Crystal  Symmetry  System  Theory  Remark  Result
amorphous InGaZnO4 with 6.9 OH per nm²  -  reaction O-H* + SnCl4 → O-SnCl3* + HCl (first ligand exchange), 1.16 nm² cell  r2SCAN+rVV10  not checked against measurements; one patch of a glass that a learned potential made  adsorption energy E_ads of the reactant (negative = exothermic) -2.13 eV
amorphous In-Zn-O with In:Zn = 1:5  -  In atom (bonded to 5 O; 3.52 Å from the defect) at an O vacancy holding two H (charge 0; as two H on metals; the missing O was bonded to 4 Zn; nearest metals Zn at 1.7 Å, Zn at 2.0 Å, Zn at 2.1 Å, Zn at 2.6 Å and In at 3.1 Å)  HSE06 on r2SCAN geometries  such values missed their lab check, which had only other elements; a learned potential made the glass  C_Q(¹¹⁵In) -107 MHz
clean GaN(10-10)  -  surface Ga atom (bonded to 3 N, and to N of the adsorbate; level with the adsorbate-free surface's top heavy atom) beside intact adsorbed SiMe3(NMe2), adsorbate coverage of 1.01 per nm²  HSE06 ΔSCF on r2SCAN+rVV10 geometries  its lab check passed, but had no case like this; its calibration, in a metal, may not carry over; at best metastable, as a reacted form is lower  Ga 2p3/2 core ionization energy (relative to the vacuum level of the surface with no adsorbate, calibrated using one experimental peak) 1121.83 eV
five-coordinate site of ScF3(100)  -  ligand transfer F* + HI → I* + HF, which hands I to a top Sc atom (originally bonded to 5 F), lateral cell area of 1.62 nm²  RPBE//r2SCAN+rVV10  not checked against measurements  reaction energy at infinite separation of both reactants and products 0.36 eV; ΔE from separated reactants to adsorbed products, prior to desorption 0.52 eV; ΔE_des of the gaseous product -0.16 eV
a Ga vacancy near the interface of Si3N4 on the polar faces of Al0.25Ga0.75N  -  0.7 Å into the Al0.25Ga0.75N from interface 1, the metal face, (0001), of Al0.25Ga0.75N against Si3N4, at a site bonded to 4 N  HSE06  one site in one model; includes a wider rearrangement of the stack; not converged with the cell's size; this method missed its lab check  vertical transition level relative to the valence band maximum of Al0.25Ga0.75N, q = +4 → +3 0.87 eV; reorganization energy in the final charge state, q = +4 → +3 0.80 eV; mass-weighted structural difference between the equilibrium geometries in charge states +4 and +3 2.0 amu^½ Å
Al8SbAs7  F-43m  N_i, ordered alloy  HSE06  a lower state may be missing; this method missed its lab check on levels  zero-phonon line for hole capture in charge state -1 1.17 eV; lattice relaxation energy for hole capture by the -1 charge state 0.42 eV; mean phonon energy E_ph for capture of a hole by the -1 charge state 38 meV; lower-bound estimate of the Huang–Rhys parameter S for hole trapping in charge state -1 11.2; classical hole capture barrier from the configuration coordinate diagram (initial charge -1) 0.33 eV; luminescence band maximum for radiative capture of a hole by the defect with charge -1 0.75 eV
amorphous In-Ga-Zn oxide (In:Ga:Zn = 2:1:3)  -  Zn atom (bonded to 4 O; 3.49 Å from the defect) at an O vacancy (charge 0; the missing O was bonded to 3 In and 1 Zn; nearest metals Zn at 1.9 Å, In at 1.9 Å, In at 2.1 Å, In at 2.3 Å and Ga at 3.3 Å)  r2SCAN  not checked against measurements; a learned potential made the glass; with the core hole its sign may differ  initial-state zinc 1s core-electron binding energy minus its mean value in the film without defects 0.19 eV; initial-state zinc 1s core-electron binding energy minus that of the same atom without the defect 0.04 eV
solid Gd(C5Me5)2(C6H8N) (C6H8N has SMILES Cc1ccc(C)[n-]1)  -  molecular crystal, space group P21/c, 4 formula units per primitive cell, hypothetical packing copied from the Y analogue  rev-vdW-DF2  -  ρ_calc 1.529 g/cm3; length of the crystallographic unique axis 15.171 angstrom
α-cristobalite SiO2(101) with 4.9 single silanols per nm²  -  band of the O-C stretch of CH3 bonded to O (the higher in wavenumber of 2 such; one mode per cell) at the reacting site after the step O-Hf(OMe)3* → O-HfH(OMe)2* + H2C=O (earlier: Hf(OMe)4 monomer binds at O-H and loses OMe as MeOH), 1.6 nm² cell  r2SCAN+rVV10  the product may have lower forms  ⟨d⟩ of the stretching bonds 1.417 angstrom; Cartesian force constant of the bonded pair projected onto the bond axis 20.8 eV/Å²
Mo(110) slab with a p(2×1) array of O adatoms in threefold-coordinated hollows (½ monolayer)  -  surface O atom (bonded to 3 Mo, and to Ti of the adsorbate; 0.1 Å above the adsorbate-free surface's top heavy atom; one of 2 alike) beside reacted Ti(OiPr)4 (split into C9H21O3Ti (on Mo and O) and C3H7O (on Mo)), adsorbate coverage of 0.55 per nm²  r2SCAN on r2SCAN+rVV10 geometries  other products may be lower  O Bader charge (ground state) -1.18 e; final-state partial charge on O from Bader analysis, including the charge of the core hole -0.80 e; range of initial-state O 1s core-level shifts among like atoms (max − min) 0.14 eV
the aqueous cleavage of the Ge-Se bond of GeH2(OH)-SeGeH3 (a cluster model of GeSe) by water  -  3 further explicit waters, in pure water, direct path with no adduct  r2SCAN-D4/SMD//B3LYP-D4  this method missed its lab check; the change with temperature is unreliable  log10 of the per-bond transition state theory rate in s⁻¹ at 80 °C in pure H2O 2.1; log10 of the per-bond transition state theory rate in s⁻¹ at 160 °C in pure H2O 2.5
acid ionization [Sr(C2O4)(H2O)6](aq) ⇌ H⁺(aq) + [Sr(C2O4)(OH)(H2O)5]⁻(aq)  -  ligand, in any protonation state: oxalate  ωB97M-V/SMD//B3LYP-D4 with 12 explicit outer waters  this method missed its lab check; the method's mean absolute error on like measurements is 1.6 log units  negative base-10 logarithm of the acid dissociation constant at 25 °C 11.6; standard-state reaction Gibbs free energy (25 °C) 66.2 kJ mol⁻¹
pristine Rh(111)  -  ordered monolayer of the phosphonic acid C12H27O3P (R-PO(OH)2 → RPO3* + H2, R = dodecyl), 4.02 × 10¹⁴ molecules/cm², 1 per cell  optB88-vdW on rev-vdW-DF2 geometries  not checked against measurements  per-molecule reaction energy ΔE_r (from the uncoated surface and gaseous reactant, ΔE_r < 0 favorable) -2.27 eV
rutile GeO2  -  Tc_Ge, charge 0, spin 3/2, about D2h symmetry, nucleus: O with 3 Ge at 1.88 to 1.91 Å, 3.93 Å from the atom with the most spin, mean of 8 alike  r2SCAN on HSE06 geometries  in a test radical the isotropic part was over 25% off the all-electron value  ¹⁷O hyperfine coupling (A_xx + A_yy + A_zz)/3 -0.81 MHz; axial component of the ¹⁷O hyperfine tensor, (A∥ − A_iso)/2 -0.27 MHz
Ga on Si's site near the interface of amorphous SiO2 on amorphous InGaZnO4  -  1.3 Å into the amorphous SiO2 from interface 1, at a site bonded to 4 O  HSE06  one site in one model  total spin magnetisation in charge state -1 0.00 μB; Ga–O bond length, the shortest bond of the Ga atom, in charge state -1 1.769 angstrom; atomic charge of Ga in the intrinsic atomic orbital basis, charge state -1 1.11 e
the reaction CHCCH(CH)O* → CHCHO* + CHC* on Ir(100)  -  -  harmonic transition-state theory on optB88-vdW//rev-vdW-DF2  the same calculation in rev-vdW-DF2 missed its lab check on barriers  lg(k_fwd/s⁻¹) at 200 °C 7.2; lg(k_fwd/s⁻¹) at 300 °C 8.4; lg(k_fwd/s⁻¹) at 400 °C 9.2; log10 of the reverse rate constant in s⁻¹ at 300 °C, per site at unit coverages 0.7